Calculations on SrF2 in P-62m, hexagonal with r²SCAN yield a static ε_r of 10. In the lab, SrF2 (fluorite, Fm-3m) shows a static permittivity of 6.19 (80 K).

Calculations on LuMgIn in P-62m, hexagonal with r²SCAN yield a r2SCAN electron-phonon resistivity at 300 K in the lowest-resistivity direction of 15.70 μΩ·cm, a r2SCAN electrical resistivity anisotropy ratio (max/min) of 1.91, a ρ_ph(77 K) from Ziman's formula with r2SCAN of 4.55 μΩ·cm, a phonon-limited temperature coefficient of resistivity α (r2SCAN, 300 K) of 0.349 % per K, a Drude relaxation time at 300 K (r2SCAN) of 40.8 fs and a plasma energy ħω_p (r2SCAN) of 2.28 eV.

With r²SCAN, we obtain for wurtzite CuCl a mass per unit volume of 4.28 g/cm^3, a ΔE vs. competing phases of 53 meV atom⁻¹ and a cohesive energy E_c of 3.15 eV/atom. In experiments on CuCl (F-43m), the cohesive energy is 143 kcal/mol (four-coordinate structure). In experiments on CuCl (cubic, F-43m), the density is 4.14 g/cm³ (298 K).

Calculations on RbIn4Br5 in R-3m, rhombohedral with r²SCAN+rVV10 yield a ΔE_f of -0.9 eV/atom.

With r²SCAN+rVV10, we obtain for HgTaS2 in Pmc21, orthorhombic a lowest of the three principal plasma energies of 1.00 eV, an integrated solar absorptance A_sol of an optically flat surface of 61 %, a plasmonic quality factor −ε_1/ε_2 at 633 nm of 0.00, a power reflection coefficient at 633 nm of 29 %, a daylight transmittance at a film thickness of 10 nm of 70 % and a reflectivity difference ΔR between polarisations at λ = 633 nm of 29 points.

With r²SCAN, we obtain for Li6BaCu3 in P6/mmm, hexagonal a volume per atom of 22 A^3/atom.

Calculations on Li9Cr2F15 in P-1 with r²SCAN+U yield a calculated direct gap E_g^dir of 4.26 eV.

With r²SCAN+rVV10, from the Fermi surface, we obtain for Ca4Ni3C5 in C2/m, monoclinic a mean plasma energy ħω_p of 1.66 eV.

With LDA, we obtain for NaNb2S4 in P2/m a ΔE_f of -1.2 eV/atom.

With r²SCAN, we obtain for BaPtAs in P213, cubic a lowest intraband plasma frequency over all polarization directions of 1.47 eV, an intraband plasma frequency maximised over crystal directions of 1.47 eV, an rms Fermi velocity of 2.83 10⁵ m/s, a resistivity–mean free path product of 70.1 10⁻¹⁶ Ω m², a ρ × λ (best axis) of 70.1 10⁻¹⁶ Ω m² and a ρλ along the worst axis of 70.1 10⁻¹⁶ Ω m².

With r²SCAN, we obtain for Rb2Li2HfSe4 in C222, orthorhombic a mass per unit volume of 4.17 g/cm^3 and a cohesive energy E_c of 3.86 eV/atom.

Calculations on LiZr2NbIn2 in P4/mmm with PBEsol yield a volume per atom of 20 A^3/atom.

With HSE06, on the structure from r²SCAN, we obtain for Ti(SeO3)2 in P21/c, monoclinic an ε_∞ (HSE06) of 3.98.

With r²SCAN+rVV10, we obtain for KCu2TaSe4 in Ama2, orthorhombic a mass per unit volume of 5.44 g/cm^3, a ΔE vs. competing phases of -2 meV atom⁻¹ and a cohesive energy E_c of 4.37 eV/atom.

With r²SCAN+rVV10, we obtain for β-AgBiSe2 a magnetic moment of 0.0 Bohr magnetons per atom.

Calculations on KPt2Se3 in R-3m with r²SCAN yield a magnetic moment of 0.0 Bohr magnetons per atom.

With PBEsol, Reuss's bound at 300 K, we obtain for LaYAu in Pnma, orthorhombic a PBEsol Reuss bulk modulus K_R at 300 K of 57.7 GPa.

Calculations on Cs2Cr2O7 in C2/m with r²SCAN yield a ΔE_f of -2.0 eV/atom. When Cs2Cr2O7 (phase not stated) is measured, the formation enthalpy is -499.24 kcal/mol (298 K).

Calculations on La2Ge2Te in R-3m, rhombohedral with PBEsol yield a volume per atom of 27 A^3/atom.

With r²SCAN, we obtain for CaFeZnAs2 in P21/c, monoclinic a maximum eigenvalue of the hole effective-mass tensor of 5.03 m₀, a splitting between the top two valence bands at the VBM of 0.52 eV, a smallest vertical gap to the next band up among states near the conduction band edge of 0.21 eV, a closest approach in energy of the top valence band to the next lower band around the VBM of 0.22 eV, an energy of the lowest opposite-spin conduction state above the conduction band minimum of 0.00 eV and an energy separation between the VBM and the opposite-spin valence band edge of 0.00 eV.

With HSE06, we obtain for BaCu2O2 in I41/amd, tetragonal a calculated energy gap of 2.6 eV.

Calculations on Ca6NiO8 in Fm-3m, cubic with r²SCAN yield a mass per unit volume of 3.46 g/cm^3 and a cohesive energy E_c of 5.41 eV/atom.

Calculations on Na3BO3 in Cmc21, orthorhombic with r²SCAN yield an electronic dielectric constant of 2.35, a min. optical phonon freq. of 101 cm⁻¹, a max. Gamma-point phonon frequency (incl. LO/TO splitting) of 1345 cm⁻¹ and a dielectric factor 1/ε∞ − 1/ε0 in the Fröhlich coupling of 0.281.

With HSE06, we obtain for K3Au3As2 in R-3m, rhombohedral a calculated energy gap of 1.4 eV.